According to r²SCAN, the 24 Ga atoms in low-density amorphous InGaZnO4 (5.53 g/cm³) (defect-free quenched configuration #7) (remark: not checked against measurements; a learned potential made the glass) has a mean initial-state Ga 1s BE shift of the 18 atoms with 4 O nearest neighbors (vs. the overall Ga mean) of 0.03 eV and a mean initial-state Ga 1s BE shift of the 5 atoms with 5 O nearest neighbors (vs. the overall Ga mean) of -0.12 eV.